{"formula": "Mg₂RhSn", "sg": "P6₃/mmc", "xc": "DFT (r2SCAN)", "formation energy [eV/atom]": -0.48}
{"formula": "K2CuGaAs2", "sg": "Ibam", "xc": "r2SCAN+rVV10", "formation energy [eV/atom]": -0.44}
{"formula": "Li₂N₈Sc₂Zr₅", "sg": "P3m1", "xc": "DFT (r2SCAN)", "formation energy [eV/atom]": -1.81}
{"formula": "AgCs₂NbS₄", "sg": "Fddd", "xc": "r2SCAN+rVV10", "formation energy [eV/atom]": -1.24}
{"formula": "H₄LiY", "sg": "Pban", "xc": "HSEsol", "formation energy [eV/atom]": -0.56}
{"formula": "Li2Sn4B9N9Se8", "sg": "P3m1", "xc": "r2SCAN+rVV10", "formation energy [eV/atom]": -1.03}
{"formula": "Co₂FePd₆", "sg": "P3̄1m", "xc": "DFT (r2SCAN)", "formation energy [eV/atom]": -0.05}
{"formula": "Bi₄O₁₁Ta₂", "sg": "P1̄", "xc": "hybrid DFT (HSE06)", "formation energy [eV/atom]": -1.93}
{"formula": "Al₂Sc", "sg": "P6/mmm", "xc": "DFT (r2SCAN)", "formation energy [eV/atom]": -0.50, "experiment": "Al2Sc (Fd-3m): formation enthalpy = -141.6 kJ/mol (reaction calorimetry)"}
{"formula": "Ag₂F₂MoNb₂O₈", "sg": "Aem2", "xc": "r2SCAN+rVV10", "formation energy [eV/atom]": -2.22}
{"formula": "Co₈Hf₆Sc₃", "sg": "I4/mmm", "xc": "DFT (r2SCAN)", "formation energy [eV/atom]": -0.36}
{"formula": "Nd5NiBi2", "sg": "Pbam", "xc": "DFT (r2SCAN)", "formation energy [eV/atom]": -0.71}
{"formula": "O₁₄PdPt₃Sc₄", "sg": "R3̄m", "xc": "DFT (r2SCAN)", "formation energy [eV/atom]": -2.13}
{"formula": "B₂BeNi₅", "sg": "I4/mcm", "xc": "DFT (r2SCAN)", "formation energy [eV/atom]": -0.28}
{"formula": "Bi₃LiO₈", "sg": "Cmmm", "xc": "r2SCAN+rVV10", "formation energy [eV/atom]": -1.08}
{"formula": "In₅Nb₁₂O₃₂", "sg": "P2/m", "xc": "DFT (r2SCAN)", "formation energy [eV/atom]": -2.56}
{"formula": "Ca₂N₄SnZr", "sg": "P2/c", "xc": "r2SCAN+D3", "formation energy [eV/atom]": -1.22}
{"formula": "AsGe₈MoSi₇Sn₁₅", "sg": "P1", "xc": "r2SCANh", "formation energy [eV/atom]": 0.17}
{"formula": "O₇V₃", "sg": "I2₁2₁2₁", "xc": "r2SCAN+U", "formation energy [eV/atom]": -2.31, "experiment": "O7V3 (C2/c): formation enthalpy = -2327.9 kJ/mol (298 K)"}
{"formula": "GaIr₂Pt₄Th₂", "sg": "C2/m", "case": "without spin polarization", "xc": "DFT (r2SCAN)", "formation energy [eV/atom]": -0.98}
{"formula": "PoRuZr", "sg": "F4̄3m", "xc": "DFT (r2SCAN)", "formation energy [eV/atom]": -0.52}
{"formula": "BiInSn₂", "sg": "I4̄2d", "xc": "r2SCAN+rVV10", "formation energy [eV/atom]": 0.08}
{"formula": "V3ON3", "sg": "I-4", "case": "no spin", "xc": "DFT (r2SCAN)", "formation energy [eV/atom]": -1.41}
{"formula": "CsGaO₄Ti", "sg": "Pna2₁", "xc": "hybrid DFT (HSE06)", "formation energy [eV/atom]": -2.52}